Calculated properties

PBEsol gives the 8-formula-unit BaTiO3 perovskite supercell with 1 Zr substituted for Ti (space group R3m, zero stress) (remark: not checked against measurements) a lowest non-acoustic phonon frequency at the gamma point (40-atom cell, LO-TO splitting omitted) of 92 cm-1 and a highest long-wavelength optical phonon frequency (40-atom cell, no longitudinal-transverse splitting) of 787 cm-1. ωB97M-V//ωB97X-D3(BJ) predicts that the gas-phase dissociation InCl2(NMe3)⁺ → InCl(NMe3) + Cl⁺ (remark: not checked against measurements) has a fragmentation energy at 0 K of 8.73 eV. harmonic transition-state theory on r2SCAN+rVV10//rev-vdW-DF2 predicts that the surface reaction Al(CH3)3(ads) + MoOF4(ads) → Al(CH3)3F(ads) + MoOF3(ads) on Mo(110) (remark: the same calculation in rev-vdW-DF2 missed its lab check on barriers; the barrier may be too low, as DFT didn't follow the whole path) has a log10 of the forward rate constant in s⁻¹ at 200 °C, per site at unit coverages of 9.6, a log10 of the forward rate constant in s⁻¹ at 300 °C, per site at unit coverages of 10.2, a log10 of the forward rate constant in s⁻¹ at 400 °C, per site at unit coverages of 10.7 and a common logarithm of the rate constant of the back reaction in s⁻¹ per site, at 300 °C and unit coverages of 6.5. harmonic transition-state theory on r2SCAN+rVV10//rev-vdW-DF2 predicts that scission of surface-bound CH3CH(CH3)NC(CH3)(O)NCH(CH3)CH3 into surface-bound CH3CH(CH3)NC(CH3)O and CH3CH(CH3)N on Cu(111) (remark: the same calculation in rev-vdW-DF2 missed its lab check on barriers) has a log10 kf(200 °C) in s⁻¹ of 10.8, a log10 kf(300 °C) in s⁻¹ of 11.1, a log10 kf(400 °C) in s⁻¹ of 11.4 and a common logarithm of the rate constant of the back reaction in s⁻¹ per site, at 300 °C and unit coverages of -8.4. HSE06 on r2SCAN geometries gives hafnium dioxide (HfO2) (P2_1/c) (baddeleyite type, a < b < c, β = 100°, shear plane (110), shear direction [00-1], all other σij = 0) (remark: on a coarse k-mesh that may miss the band edges) an Eg at the highest stress reached with r2SCAN of 5.62 eV. ωB97M-V/C-PCM//B3LYP-D4 gives the aqueous reaction CH3C(O)OOH + H14OSi9 (SMILES O[Si]12[SiH2][SiH]3[SiH2][SiH]([SiH2][SiH]1[SiH2]3)[SiH2]2) → CH3COOH + H14O2Si9 (SMILES O[Si]12O[SiH2][SiH]3[SiH2][SiH]([SiH2][SiH]1[SiH2]3)[SiH2]2) (undissociated species, c = 1 mol/L, pure H2O as implicit solvent only) (remark: checked against only a few measurements) a reaction free energy at 25 °C of -511.6 kJ mol⁻¹. binary-encounter-Bethe (BEB) theory on Hartree-Fock orbitals with an ωB97M-V threshold gives gaseous BH2(OH) (name: hydroxyborane) (remark: not checked against measurements) a total cross section for ionization by electron impact at 100 eV of 4.15 Å², a total cross section for ionization by electron impact at 200 eV of 3.42 Å², a total cross section for ionization by electron impact at 500 eV of 2.06 Å² and a total cross section for ionization by electron impact at 1000 eV of 1.27 Å². optB88-vdW//r2SCAN+rVV10 predicts that HfCl4 adsorbed on a full inhibitor layer of butanethiol (bound by BuSH → C4H9S* + ½ H2; 6.1 per nm²), less one molecule per cell, on bare Co(0001) surface (simulation cell cross-section 1.47 nm²) (remark: not checked against measurements) has a non-dissociative adsorption energy (negative if bound) of -0.59 eV.